crystal & space group & theory & remark & E_form [eV atom⁻¹] \\
\hline
cubic double perovskite Ba2LuBiO6 & - & PBEsol+D3(BJ) & - & -2.66 \\
SrRhO6Cl & No. 149 & TPSS & doubtful: it includes the strain energy of another functional's geometry & -0.56 \\